Simulation summary

With r²SCAN, we obtain for the (100) surface of TaN (Fm-3m) (15.4 Å slab, with a stepped cut in a cell of 3.11 × 6.22 Å, on one of the slab's two faces, for the Ta atom 0.35 Å below the outermost atom) (remark: in r2SCAN the structure is unstable, or nearly so, even before it's strained; may depend on the slab's thickness; r2SCAN probably overstates the clean faces' magnetism; the clean faces are a reconstruction, which may need heat to form; the slab has begun to turn into another phase) a Bader charge of 2.00 e and a minimum Ta-N distance of 2.028 Å.